PBEsol predicts that TiO2-B (+2.4% biaxial strain parallel to (010)) has a longest Ti bond length in the first coordination shell of 2.200 angstrom and a (010) out-of-plane strain of -1.913 %.
PBE gives TiSiO4 (Cmmm, orthorhombic) (+0.8% biaxial strain parallel to (001)) a longest Ti bond length in the first coordination shell of 2.042 angstrom and a (001) out-of-plane strain of -0.437 %.
PBEsol predicts that Ti4CN3 (C2/m) (+0.8% uniaxial strain along [100]) has a longest Ti bond length in the first coordination shell of 2.133 angstrom and a mean lateral strain ε_lat of -0.183 %.
PBE gives TiB (Pnma, orthorhombic) (+3% biaxial strain parallel to (100)) a longest Ti bond length in the first coordination shell of 2.649 angstrom and a (100) out-of-plane strain of -1.363 %.
PBE predicts that Ba2ZrTiO6 (Pmm2, orthorhombic) (+0.5% biaxial strain parallel to (010)) has a longest Ti bond length in the first coordination shell of 2.088 angstrom and a (010) out-of-plane strain of -0.313 %.
r2SCAN gives Ba2SrTi3O9 (Cmmm, orthorhombic) (at 8 GPa) a longest Ti bond length in the first coordination shell of 1.978 angstrom and a volumetric strain of -3.930 %.
PBEsol predicts that Zr4Ti3N7 (C2/m, monoclinic) (+2% biaxial strain parallel to (001)) has a longest Ti bond length in the first coordination shell of 2.263 angstrom and a (001) out-of-plane strain of -1.390 %.
PBEsol gives TiMoSi4 (F222, orthorhombic) a longest Ti bond length in the first coordination shell of 3.174 angstrom.